Calculated properties

## InGaZnO₄ (P2/m), Mg-for-Zn substitution next to a Li-for-Zn substitution, Ga and Zn ordered in rows, charge +1, spin 1, about Cs symmetry, nucleus: Zn with 4 O at 1.96 to 2.04 Å, 2.04 Å from the atom with the most spin, mean of 2 alike
PBEsol on HSE06 geometries results
remark: the isotropic part lacks core polarization
isotropic hyperfine coupling constant of ⁶⁷Zn: -7.02 MHz
⁶⁷Zn anisotropic hyperfine constant b (A∥ = a + 2b): -0.72 MHz

## wurtzite AlN, Zr-for-Al substitution next to a Zn-for-Al substitution, charge -1, spin 1/2, about Cs symmetry, nucleus: Zn with 4 N at 1.99 to 2.06 Å, part of the defect, 2.87 Å from the atom with the most spin
r²SCAN on HSE06 geometries results
remark: the isotropic part lacks core polarization
isotropic hyperfine coupling constant of ⁶⁷Zn: -1.75 MHz
⁶⁷Zn anisotropic hyperfine constant b (A∥ = a + 2b): -0.87 MHz

## wurtzite ZnO (P6₃mc), O vacancy next to a Cu-for-Zn substitution, charge 0, spin 1/2, about Cs symmetry, nucleus: Zn with 3 O at 2.00 to 2.01 Å, 2.99 Å from the atom with the most spin
r²SCAN on HSE06 geometries results
remark: this charge is never the stable one; the isotropic part lacks core polarization
isotropic hyperfine coupling constant of ⁶⁷Zn: 18.8 MHz
⁶⁷Zn anisotropic hyperfine constant b (A∥ = a + 2b): 1.27 MHz